Simulation summary

Task: estimate the r2SCAN+rVV10 result for a free-standing (011) film of 8 cation layers cut from monoclinic (P21/c) HfO2 (at +1.5% biaxial strain, bare) (remark: not checked against measurements).
Answer: in-plane stress along the cell's 5.16 Å edge (of the equally strained bulk crystal, positive if tensile) 4.92 GPa, in-plane stress perpendicular to the cell's 5.16 Å edge (of the equally strained bulk crystal, positive if tensile) 4.93 GPa, in-plane shear stress magnitude along the cell's 5.16 Å edge (of the equally strained bulk crystal) 0.59 GPa, surface stress along the cell's 5.16 Å edge (positive if tensile) -2.64 N/m, surface stress perpendicular to the cell's 5.16 Å edge (positive if tensile) 1.31 N/m and magnitude of the shear surface stress along the cell's 5.16 Å edge 0.39 N/m